| crystal | symmetry | measured | theory | formation energy per atom [eV/atom] |
|---|---|---|---|---|
| Sr4Ga3Ge | Pmm2 | - | r²SCAN | -0.56 |
| intermetallic Hf2Nb2Rh | I4/mmm, no. 139 | - | r²SCAN | -0.40 |
| barium silver scandium selenide (BaAg2ScSe4) | I222, no. 23 | - | r²SCAN+rVV10 | -1.18 |
| sodium plutonium fluoride (Na2PuF8) | I4/mmm, no. 139 | - | r²SCAN | -2.98 |
| RbLiInI3 | P21/m | - | r²SCAN+rVV10 | -1.16 |
| Sr2NiZnGa2 | Ibam | - | r²SCAN | -0.36 |
| aleksite (Bi2PbS2Te2) | - | - | r²SCAN+rVV10 | -0.43 |
| BrCl2INb | Immm, no. 71 | - | r²SCAN+rVV10 | -1.23 |
| tantalum osmium boride (Ta2OsB2) | P4/mnc, no. 128 | - | r²SCAN | -0.71 |
| yttrium iridium antimonide (YIrSb) | Pnma, no. 62 | - | r²SCAN | -1.01 |
| chromium fluoride (CrF3) | C2/m, no. 12 | CrF3 (hexagonal, R-3c): formation enthalpy -1159 kJ/mol, or -3.0031 eV/atom (298 K) | r²SCAN+U+rVV10 | -2.95 |
| intermetallic CoRh6Ga | C2/m, no. 12 | - | r²SCAN | -0.17 |
| C4H4N6S2 | C2/c, no. 15 | - | r²SCAN+rVV10 | 0.07 |
| lanthanum aluminum silicide (La3Al3Si) | Imm2, no. 44 | - | r²SCAN | -0.57 |
| intermetallic MgAg6Al | P-6m2, no. 187 | - | r²SCAN | -0.08 |
| intermetallic Pd3Cu2In2 | C2/m, no. 12 | - | r²SCAN | -0.35 |
| C24H40N2O4 | P-1, no. 2 | - | r²SCAN+rVV10 | -0.26 |
| intermetallic Sc5AuGa2 | I4/mcm, no. 140 | - | r²SCAN | -0.62 |
| IIrO6Rb | P312, no. 149 | - | r²SCAN | -0.82 |
| MnTeS | F-43m | - | r²SCAN | -0.61 |
| intermetallic Y2Zn12Ga5 | R-3m, no. 166 | - | r²SCAN | -0.20 |
| cesium potassium copper fluoride (CsK2Cu2F7) | I4/mmm, no. 139 | - | r²SCAN | -2.43 |
| bismuth indium oxide (Bi3In5O12) | Ia-3d, no. 230 | - | r²SCAN | -1.52 |
| O12P4Ti | C2/c, no. 15 | - | r²SCAN | -2.42 |